DFT results

We ran revPBE on Ga2GeSiO7 in Cm and found that its electron effective mass is 0.33 m0. When Mg2Cd2CaZnS6 in Cm is calculated with PBEsol, the electron effective mass is 0.21 m0. When HgMgSnSe2S2 in C2 is calculated with PBE, the electron effective mass is 0.19 m0. We ran PBEsol on HfGe2SiO8 in Cmmm (under uniaxial strain of +3.6% in the [010] direction) and found that its electron effective mass is 0.31 m0. We ran PBEsol on BiCuSeO in P4/nmm (biaxial ε∥ = -1%, (110) plane) (remark: doubtful: the gap is so narrow that the bands may be inverted) and found that its electron effective mass is 0.15 m0. We ran GLLB-SC on Pb6SeS5 in C2/m (-0.75% biaxial strain in the (010) plane) (remark: doubtful) and found that its electron effective mass is 0.19 m0. We ran r2SCAN on ordered CdS0.2Se0.6Te0.2 in Imm2 and found that its electron effective mass is 0.10 m0. We ran LDA on Cs2LiBiCl6 in P4/mmm and found that its electron effective mass is 0.20 m0.